Calculated properties

- monoclinic CaYCuS3 [C2/m]: HSE lowest Γ-point phonon frequency excluding acoustic modes (imaginary reported as negative) 34.00 1/cm